First-principles data

[DFT (r2SCAN)] Pt2Ag3Au4 [C2/m]: elastic tensor component C11 = 186 GPa, elastic tensor component C12 = 129 GPa, elastic tensor component C13 = 149 GPa, elastic tensor component C22 = 190 GPa, elastic tensor component C23 = 140 GPa, elastic tensor component C33 = 183 GPa
[DFT (r2SCAN)] LaRhIrP2 [P4/nmm]: elastic tensor component C11 = 275 GPa, elastic tensor component C12 = 120 GPa, elastic tensor component C13 = 128 GPa, elastic tensor component C33 = 262 GPa, elastic tensor component C44 = 88.1 GPa, elastic tensor component C66 = 65.1 GPa
[DFT (r2SCAN)] ScAuGa2 [Cmcm]: elastic tensor component C44 = 36.1 GPa, elastic tensor component C55 = 69.1 GPa, elastic tensor component C66 = 30.0 GPa
[r²SCAN+rVV10] C15H24Cl2FeN24O8 [R3]: elastic tensor component C15 = -0.6 GPa
[r²SCAN+rVV10] C3H10Cu2N14 [P-1]: elastic tensor component C44 = 7.5 GPa, elastic tensor component C55 = 7.0 GPa, elastic tensor component C66 = 7.0 GPa, elastic tensor component C14 = -0.5 GPa, elastic tensor component C15 = -2.0 GPa, elastic tensor component C16 = -0.4 GPa
[r²SCAN+rVV10] Sr4Te3Se [P2/c]: elastic tensor component C11 = 70.0 GPa, elastic tensor component C12 = 19.3 GPa, elastic tensor component C13 = 26.9 GPa, elastic tensor component C22 = 69.8 GPa, elastic tensor component C23 = 26.9 GPa, elastic tensor component C33 = 62.1 GPa
[DFT (r2SCAN)] SrZn2Ga2 [I4/mmm]: elastic tensor component C11 = 128 GPa, elastic tensor component C12 = 10.0 GPa, elastic tensor component C13 = 40.4 GPa, elastic tensor component C33 = 109 GPa, elastic tensor component C44 = 43.7 GPa, elastic tensor component C66 = 31.4 GPa
[r²SCAN+rVV10] TaTeSe [P2_1/m]: elastic tensor component C44 = 12.8 GPa, elastic tensor component C55 = 13.1 GPa, elastic tensor component C66 = 48.8 GPa, elastic tensor component C15 = 2.8 GPa, elastic tensor component C25 = -5.8 GPa, elastic tensor component C35 = 4.0 GPa
[r²SCAN+U] V4Mo2O13 [P1]: elastic tensor component C24 = -7.7 GPa, elastic tensor component C25 = -5.2 GPa, elastic tensor component C26 = 17.3 GPa, elastic tensor component C34 = -0.1 GPa, elastic tensor component C35 = -14.6 GPa, elastic tensor component C36 = -5.9 GPa
[DFT (r2SCAN)] Sr2Pd2In [C2/c]: elastic tensor component C44 = 23.4 GPa, elastic tensor component C55 = 28.3 GPa, elastic tensor component C66 = 24.6 GPa, elastic tensor component C15 = -7.8 GPa, elastic tensor component C25 = 2.6 GPa, elastic tensor component C35 = -5.0 GPa
[r²SCAN+rVV10] AsS5F [P1]: elastic tensor component C11 = 94.4 GPa, elastic tensor component C12 = 20.1 GPa, elastic tensor component C13 = 5.1 GPa, elastic tensor component C22 = 42.0 GPa, elastic tensor component C23 = 10.1 GPa, elastic tensor component C33 = 18.4 GPa
[DFT (r2SCAN)] Sr2PdInO6 [P2_1/c]: elastic tensor component C11 = 214 GPa, elastic tensor component C12 = 121 GPa, elastic tensor component C13 = 119 GPa, elastic tensor component C22 = 207 GPa, elastic tensor component C23 = 98.0 GPa, elastic tensor component C33 = 237 GPa